First-principles data

We ran HSE on Al at the Zn position (site 4 of 5) in MgHg2Zn5S8 [P3m1, trigonal] (1 out of 15) (remark: doubtful: the k-mesh, or the interpolation on it, may be too coarse) and found that its calculated widest band gap in the vicinity of the Fermi level is 1.243 eV.

We ran SOGGA on Pb3CdTe4 [R-3m] and found that its calculated widest band gap in the vicinity of the Fermi level is 0.388 eV and its calculated electronic gap between occupied and empty levels is 0.388 eV.

When La3BiO7 [Cmcm, orthorhombic] is calculated with HSE, the calculated widest band gap in the vicinity of the Fermi level is 2.925 eV and the calculated electronic gap between occupied and empty levels is 2.925 eV.

When Sn substituting for Ge in Zr3GeO8 [I-42m] (1 in 4) is calculated with DD-r2SCANH, the calculated widest band gap in the vicinity of the Fermi level is 6.464 eV and the calculated electronic gap between occupied and empty levels is 6.464 eV.

We ran N12-SX on a neutral Os-on-I antisite (site 4 of 5) in La6OsI10 [P-1] (34-atom cell) and found that its calculated widest band gap in the vicinity of the Fermi level is 0.827 eV, its calculated electronic gap between occupied and empty levels is 0.827 eV, its net spin magnetic moment per cell is 1 μ_B and its maximum local spin moment is 0.111 μ_B.

When a neutral O self-interstitial in La4N2O3 [C2/m, monoclinic] (periodic cell with 45 atoms) is calculated with HSE, the calculated widest band gap in the vicinity of the Fermi level is 2.639 eV and the calculated electronic gap between occupied and empty levels is 2.639 eV.

We ran PBE0 on a neutral O vacancy (3-fold site) in La4Zr3O12 [R-3] (38-atom cell) and found that its calculated widest band gap in the vicinity of the Fermi level is 3.038 eV and its calculated electronic gap between occupied and empty levels is 2.099 eV.

We ran HSE on Ba substituting for Rb in Rb2LiInF6 [Fm-3m] (1 in 8) (remark: doubtful: the moment doesn't fit the electron count, so bands are partly filled on this k-mesh) and found that its calculated widest band gap in the vicinity of the Fermi level is 7.166 eV, its calculated electronic gap between occupied and empty levels is 0.000 eV, its net spin magnetic moment per cell is 0.750 μ_B and its maximum local spin moment is 0.076 μ_B.

When Lu substituting for Ca in Ca2Bi2Se5 [P-3m1] (1 in 8) is calculated with PBEsol+D3(BJ), the calculated widest band gap in the vicinity of the Fermi level is 0.844 eV and the calculated electronic gap between occupied and empty levels is 0.000 eV.

When Er substituting for Nb in palmierite-type Ba3Nb2O8 [R-3m] (1 in 4) is calculated with HSE (remark: doubtful), the calculated widest band gap in the vicinity of the Fermi level is 4.148 eV.

When FrHO [Cmc21, orthorhombic] is calculated with HSE, the calculated widest band gap in the vicinity of the Fermi level is 4.311 eV and the calculated electronic gap between occupied and empty levels is 4.311 eV.

We ran HISS on BaCaSn2O6 [Pmn21] and found that its calculated widest band gap in the vicinity of the Fermi level is 4.414 eV and its calculated electronic gap between occupied and empty levels is 4.414 eV.